Computed values

α-alumina [R3̄c, #167], substitutional cadmium impurity at the aluminum site, μ_tot(q = +1) = 2 μB, μ_tot(q = 0) = 1 μB by DD-r2SCAN -> total mass-weighted distortion ΔQ (+1/0) 2.44 amu^½ Å, maximum atomic displacement between charge states +1 and 0 0.18 Å